Computed values

An O atom (bonded to 3 In and 1 Zn; 3.26 Å from the defect) at an O vacancy holding two H (charge +2; as one H on metal and a hydroxyl; the missing O was bonded to 3 In and 1 Zn; nearest metals In at 2.1 Å, In at 2.1 Å, In at 2.6 Å, Zn at 2.7 Å and In at 3.6 Å) in amorphous In-Ga-Zn oxide (In:Ga:Zn = 5:1:3) was studied in r²SCAN (remark: such values missed their lab check; a learned potential made the glass; includes a lasting rearrangement of the glass), where its quadrupole coupling C_Q of ¹⁷O equals -2.24 MHz and its field-gradient asymmetry η equals 0.74.